When the gas-phase reaction Pt(MeCp)(CH3)3 → Pt(MeCp)(CH3) + C2H6 is calculated with RPBE//PBE0-D3(BJ) (remark: the same calculation in ωB97M-V missed its lab check on main-group barriers), the ΔH‡ at 298 K for one step is 174.5 kJ mol⁻¹. We ran PBE0-D3(BJ)//ωB97X-D3(BJ) on the gas-phase reaction HCl + Si(OCH3)(OSiH3)3 → Si(OH)(OSiH3)3 + CH3Cl (second reactant: a molecular model of a methoxy group; surface modeled: silica) (remark: not checked against measurements) and found that its enthalpic barrier at 298 K from infinitely separated reactants along the singlet reaction path is 219.3 kJ mol⁻¹. We ran ωB97M-V//PBE0-D3(BJ) on the gas-phase reaction AsH2(nPr) → AsH3 + propene (remark: not checked against measurements) and found that its enthalpy of activation, ΔH‡, at T = 298 K for one step is 273.0 kJ mol⁻¹, its Gibbs free energy of activation at 298 K and 1 bar (one step) is 272 kJ mol⁻¹, its Gibbs free energy of activation at 500 K and 1 bar (one step) is 271 kJ mol⁻¹ and its Gibbs free energy of activation at 700 K and 1 bar (one step) is 269 kJ mol⁻¹. When the gas-phase ligand exchange Rh(CH2CHCH2)3 + SiCl4 → Rh(CH2CHCH2)2Cl + SiCl3CH2CHCH2 is calculated with PW6B95-D3(BJ)//ωB97X-D3(BJ) (remark: not checked against measurements; part of the path wasn't followed, so the barrier may be higher), the enthalpic barrier at 298 K from infinitely separated reactants along the singlet reaction path is 97.4 kJ mol⁻¹. We ran ωB97M-V//ωB97X-D3(BJ) on the gas-phase abstraction Rh(acac)(cod) + OH → Rh(CH3C(O)CHC(CH2)O)(cod) + H2O (acac: acetylacetonate, cod: 1,5-cyclooctadiene) (remark: this method missed its lab check on activation energies; part of the path wasn't followed, so the barrier may be higher) and found that its activation enthalpy at 298 K relative to the separated reactants on the doublet surface is -20.3 kJ mol⁻¹. We ran ωB97M-V//PBE0-D3(BJ) on the gas-phase reaction In(OtBu)3 + H2S → In(OtBu)2(SH) + tBuOH (remark: not checked against measurements; the reactants first form a complex; the barrier from the reactants' complex may be much higher) and found that its ΔH‡ (298 K), one step, relative to separated reactants is -43.4 kJ mol⁻¹, its single-step Gibbs energy of the transition state relative to separated reactants at 298 K and 1 bar is 2 kJ mol⁻¹, its single-step Gibbs energy of the transition state relative to separated reactants at 500 K and 1 bar is 34 kJ mol⁻¹ and its single-step Gibbs energy of the transition state relative to separated reactants at 700 K and 1 bar is 66 kJ mol⁻¹. When the gas-phase reaction In(NEtMe)3 + H2O → In(NEtMe)2(OH) + HNEtMe is calculated with ωB97M-V//PBE0-D3(BJ) (remark: not checked against measurements; the saddle lies below the separated products; the reactants first form a complex; the barrier from the reactants' complex may be much higher), the ΔH‡ (298 K), one step, relative to separated reactants is -50.6 kJ mol⁻¹, the single-step Gibbs energy of the transition state relative to separated reactants at 298 K and 1 bar is -3 kJ mol⁻¹, the single-step Gibbs energy of the transition state relative to separated reactants at 500 K and 1 bar is 31 kJ mol⁻¹ and the single-step Gibbs energy of the transition state relative to separated reactants at 700 K and 1 bar is 64 kJ mol⁻¹. We ran ωB97M-V//PBE0-D3(BJ) on the gas-phase reaction SiMe3(NC4H8) + HF → SiMe2F(NC4H8) + CH4 (NC4H8: pyrrolidino) (remark: not checked against measurements; the barrier from the reactants' complex may be much higher) and found that its ΔH‡ (298 K), one step, relative to separated reactants is 121.6 kJ mol⁻¹, its single-step Gibbs energy of the transition state relative to separated reactants at 298 K and 1 bar is 170 kJ mol⁻¹, its single-step Gibbs energy of the transition state relative to separated reactants at 500 K and 1 bar is 202 kJ mol⁻¹ and its single-step Gibbs energy of the transition state relative to separated reactants at 700 K and 1 bar is 235 kJ mol⁻¹. We ran ωB97M(2)//PBE0-D3(BJ) on the gas-phase reaction B(NEt2)3 + H2S → B(NEt2)2(SH) + HNEt2 (remark: not checked against measurements; the barrier from the reactants' complex may be much higher) and found that its ΔH‡ (298 K), one step, relative to separated reactants is 72.5 kJ mol⁻¹. When the gas-phase addition VOCl3 + NH3 → V(NH2)(OH)Cl3 is calculated with PBE0-D3(BJ)//ωB97X-D3(BJ) (remark: not checked against measurements), the enthalpic barrier at 298 K from infinitely separated reactants along the singlet reaction path is 156.3 kJ mol⁻¹. We ran rev-vdW-DF2//PBE0-D3(BJ) on the gas-phase reaction Al(N(CH3)2)2(MeCp) → AlH(N(CH3)2)2 + cyclo[C(CH2)CHCHCHCH] (remark: the same calculation in ωB97M-V missed its lab check on main-group barriers; a bond opens before this saddle, over an unknown barrier) and found that its ΔH‡ at 298 K for one step is 172.3 kJ mol⁻¹. When the gas-phase silylation TiI4 + SiH2Cl2 → Ti(SiHCl2)I3 + HI is calculated with CCSD(T)//ωB97X-D3(BJ) (remark: not checked against measurements; its basis overbinds saddles with such heavy atoms, so the barrier is probably too low), the enthalpic barrier at 298 K from infinitely separated reactants along the singlet reaction path is 197.4 kJ mol⁻¹. We ran r²SCAN-D4//PBE0-D3(BJ) on the gas-phase reaction SiCl3(OMe) → SiHCl3 + HCHO (remark: not checked against measurements) and found that its enthalpy of activation, ΔH‡, at T = 298 K for one step is 323.9 kJ mol⁻¹. We ran CCSD(T)//ωB97X-D3(BJ) on the gas-phase reaction Al(CH3)3 + cyclo[CH2SiH2CH2SiH2] → Al(CH2SiH2CH2SiH2CH3)(CH3)2 (second reactant: a molecular model of a carbosilane ring of two Si; surface modeled: a low-k organosilicate) (remark: not checked against measurements) and found that its enthalpic barrier at 298 K from infinitely separated reactants along the singlet reaction path is 95.5 kJ mol⁻¹. When the gas-phase reaction MoH2Cp2 + cyclo[OSiH2OSiH2OSiH2OSiH2] → MoH(OSiH2OSiH2OSiH2OSiH3)Cp2 (second reactant: a molecular model of a siloxane ring of four Si; surface modeled: silica) is calculated with r²SCAN-D4//ωB97X-D3(BJ) (remark: not checked against measurements; part of the path wasn't followed, so the barrier may be higher), the enthalpic barrier at 298 K from infinitely separated reactants along the singlet reaction path is 183.6 kJ mol⁻¹. When the gas-phase reaction Zn(OMe)2 + H2O → Zn(OH)(OMe) + MeOH is calculated with r²SCAN-D4//PBE0-D3(BJ) (remark: not checked against measurements; the saddle lies below the separated products; the reactants first form a complex; the barrier from the reactants' complex may be much higher), the ΔH‡ (298 K), one step, relative to separated reactants is -31.9 kJ mol⁻¹. When the gas-phase silylation SiCl(CH3)3 + Si2H6 → CH3SiCl(CH3)SiH3 + SiH3CH3 is calculated with PBE0-D3(BJ)//ωB97X-D3(BJ) (remark: not checked against measurements), the enthalpic barrier at 298 K from infinitely separated reactants along the singlet reaction path is 311.4 kJ mol⁻¹. When H + SiH$_{3}$N(CH$_{3}$)$_{2}$ → H$_{2}$ + SiH$_{3}$N(CH$_{2}$)(CH$_{3}$) (abstraction, gas phase) is calculated with ωB97M-V//ωB97X-D3(BJ) (remark: this method missed its lab check on activation energies), the activation enthalpy at 298 K relative to the separated reactants on the doublet surface is 14.3 kJ mol⁻¹. When TiF$_{4}$ + Si$_{2}$H$_{6}$ → TiHF$_{3}$ + SiH$_{3}$SiH$_{2}$F (gas-phase ligand exchange) is calculated with r²SCAN-D4//ωB97X-D3(BJ) (remark: not checked against measurements), the enthalpic barrier at 298 K from infinitely separated reactants along the singlet reaction path is 102.7 kJ mol⁻¹. We ran ωB97M-V//PBE0-D3(BJ) on the gas-phase reaction Sn(tBu)(NMe2)3 + HF → SnF(NMe2)3 + isobutane (remark: not checked against measurements; the barrier from the reactants' complex may be much higher) and found that its ΔH‡ (298 K), one step, relative to separated reactants is 99.4 kJ mol⁻¹, its single-step Gibbs energy of the transition state relative to separated reactants at 298 K and 1 bar is 146 kJ mol⁻¹, its single-step Gibbs energy of the transition state relative to separated reactants at 500 K and 1 bar is 177 kJ mol⁻¹ and its single-step Gibbs energy of the transition state relative to separated reactants at 700 K and 1 bar is 207 kJ mol⁻¹. We ran r²SCAN-D4//PBE0-D3(BJ) on the gas-phase reaction SiH4 + H2S → SiH3(SH) + H2 (remark: not checked against measurements; the barrier from the reactants' complex may be much higher) and found that its ΔH‡ (298 K), one step, relative to separated reactants is 177.1 kJ mol⁻¹. When the gas-phase reaction AlMe2(OEt) → AlMe2(OH) + C2H4 is calculated with ωB97M-V//PBE0-D3(BJ) (remark: not checked against measurements), the enthalpy of activation, ΔH‡, at T = 298 K for one step is 267.2 kJ mol⁻¹, the Gibbs free energy of activation at 298 K and 1 bar (one step) is 266 kJ mol⁻¹, the Gibbs free energy of activation at 500 K and 1 bar (one step) is 266 kJ mol⁻¹ and the Gibbs free energy of activation at 700 K and 1 bar (one step) is 265 kJ mol⁻¹. We ran PBE0-D3(BJ)//ωB97X-D3(BJ) on the gas-phase reaction HfCl4 + SiF(OH)(OSiH3)2 → Hf(OSiF(OSiH3)2)Cl3 + HCl (second reactant: a molecular model of a silanol beside a fluoride; surface modeled: silica) (remark: not checked against measurements; the saddle lies below the separated products; another of the model's groups binds in the highest saddle, which may lie too low) and found that its enthalpic barrier at 298 K from infinitely separated reactants along the singlet reaction path is -14.0 kJ mol⁻¹. We ran ωB97M(2)//PBE0-D3(BJ) on the gas-phase reaction SiI3N(C(CH3)(NCH(CH3)2))(CH(CH3)2) → CH3CH(CH3)NC(CH3)NC(CH3)CH3 + SiHI3 (remark: the same calculation in ωB97M-V missed its lab check on main-group barriers) and found that its ΔH‡ at 298 K for one step is 212.9 kJ mol⁻¹.